Within r2SCAN, Rb2Hg3ZnF12 (R-3m) is found to have a maximum spin moment within an atomic sphere of 0.16 Bohr magnetons. Ba2Co(SeO3)2Cl2 (Pnnm) was studied in r²SCAN+U, where its maximum spin moment within an atomic sphere equals 2.61 Bohr magnetons and its stabilization energy of the best altermagnetic state over the best competing magnetic state equals -2.8 meV per magnetic atom. Within r2SCAN, La$_{2}$MnRhSi$_{4}$ (Amm2) is found to have a maximum spin moment within an atomic sphere of 3.40 Bohr magnetons. NaLiRuCl$_{6}$ (P-31c) was studied in r2SCAN, where its maximum spin moment within an atomic sphere equals 1.33 Bohr magnetons. Within r²SCAN+U, Li$_{4}$Cr$_{3}$Sn$_{2}$V$_{3}$O$_{16}$ (P1) is found to have a maximum spin moment within an atomic sphere of 2.41 Bohr magnetons. La2NiIr4Sb3 (P-4m2) was studied in r2SCAN, where its maximum spin moment within an atomic sphere equals 0.71 Bohr magnetons. Within r²SCAN+U, In$_{2}$VF$_{4}$ (I4/mmm) is found to have a maximum spin moment within an atomic sphere of 2.24 Bohr magnetons. Sc$_{4}$FeAl (C2/c) was studied in r2SCAN, where its maximum spin moment within an atomic sphere equals 2.11 Bohr magnetons. LaMnFeSi$_{2}$ (I-4m2) was studied in r2SCAN, where its maximum spin moment within an atomic sphere equals 3.31 Bohr magnetons. MnPt5Zn6 (Cmmm) was studied in r2SCAN, where its maximum spin moment within an atomic sphere equals 3.91 Bohr magnetons. BaCo(PO$_{4}$)$_{2}$ (R-3) was studied in r²SCAN+U, where its maximum spin moment within an atomic sphere equals 0.98 Bohr magnetons. Ti3Pd5 (Cmmm) was studied in r2SCAN, where its maximum spin moment within an atomic sphere equals 0.57 Bohr magnetons. Within r²SCAN+rVV10, Fr$_{2}$Gd$_{6}$N$_{2}$Te$_{7}$ (C2/m) is found to have a maximum spin moment within an atomic sphere of 6.92 Bohr magnetons. Zr3Fe2Pd (P4/mmm) was studied in r2SCAN, where its maximum spin moment within an atomic sphere equals 1.90 Bohr magnetons. SrCrSi$_{4}$O$_{10}$ (P4/ncc) was studied in r²SCAN+U, where its maximum spin moment within an atomic sphere equals 3.01 Bohr magnetons and its stabilization energy of the best altermagnetic state over the best competing magnetic state equals -0.1 meV per magnetic atom. CrAl$_{14}$ (P4$_{2}$/mnm) was studied in r2SCAN, where its maximum spin moment within an atomic sphere equals 2.57 Bohr magnetons and its stabilization energy of the best altermagnetic state over the best competing magnetic state equals -38 meV per magnetic atom. SrFeGe (P4/nmm) was studied in r2SCAN, where its maximum spin moment within an atomic sphere equals 2.94 Bohr magnetons. CaMnF$_{5}$ (C2/c) was studied in r²SCAN+U, where its maximum spin moment within an atomic sphere equals 3.25 Bohr magnetons, its mean spin splitting ⟨ΔE$_{s}$⟩ of the filled bands (topmost 1 eV) equals 0.004 eV and its avg. spin splitting (CBM to CBM + 1 eV) equals 0.004 eV. FeCo$_{2}$Ir$_{9}$ (P4/mmm) was studied in r2SCAN, where its maximum spin moment within an atomic sphere equals 3.24 Bohr magnetons. Rb$_{2}$IrF$_{6}$ (P-3m1) was studied in r2SCAN, where its maximum spin moment within an atomic sphere equals 0.52 Bohr magnetons. Fe$_{2}$Ga$_{3}$ (P-3m1) was studied in r2SCAN, where its maximum spin moment within an atomic sphere equals 2.44 Bohr magnetons. K$_{4}$Ti$_{4}$OBr$_{12}$ (C2/m) was studied in r²SCAN+U+rVV10, where its maximum spin moment within an atomic sphere equals 0.97 Bohr magnetons. Within r²SCAN+rVV10, MgMnSb$_{2}$S$_{4}$Br$_{2}$ (C2/m) is found to have a maximum spin moment within an atomic sphere of 4.30 Bohr magnetons. MgCrB4 (P6/mmm) was studied in r2SCAN, where its maximum spin moment within an atomic sphere equals 2.27 Bohr magnetons.